Computed values

Crystal & Case & Functional & Remark & log10 of the net turnover frequency in s⁻¹ at 150 °C, neglecting competing reactions & log10 of the net turnover frequency in s⁻¹ at 250 °C, neglecting competing reactions & log10 of the net turnover frequency in s⁻¹ at 350 °C, neglecting competing reactions \\
\hline
a-HfO$_{2}$ slab with 6.7 surface OH per nm² & reaction O-H* + Hf(NEtMe)4 → O-Hf(NEtMe)3* + HNEtMe (Hf(NEtMe)4 = tetrakis(ethylmethylamido)hafnium) at a full inhibitor layer of ethanol (bound by EtOH + OH* → C2H5O* + H2O; 5.9 per nm²), 1.19 nm² surface unit cell, gas-phase pressure of 10 Pa & transition-state theory on r2SCAN+rVV10 & not checked against measurements; a lower path may exist; crowded by its periodic images; from a constrained structure, not a true saddle; one patch of a glass that a learned potential made; the final products' energy is unknown; with estimated vibrations & -58.3 & -48.5 & -41.9 \\